First-principles data

Slack's formula on r2SCAN+rVV10's elastic constants predicts that delafossite LaCuO2 (R-3m) has a lattice thermal conductivity at 300 K by Slack's formula of 1.8 W/(m K).
Slack's formula on r2SCAN's elastic constants predicts that B4AsP3 (P3m1) has a lattice thermal conductivity at 300 K by Slack's formula of 140.1 W/(m K).